DFT results

Ga2SeS [Pmn21] by PET-OMat-S (machine-learned potential) -> volume 25.3 Å³ per atom